Calculated properties

crystal	system	method	remark	position of the -1/-2 level above the valence-band top of orthorhombic HfO2 [eV]
O vacancy with 2 F atoms added near the interface between orthorhombic HfO2(100) and amorphous SiO2	0.7 Å into the orthorhombic HfO2 from interface 1	HISS	one site in one model; a metastable level in HSE06; the same calculation in HSE06 missed its lab check	6.16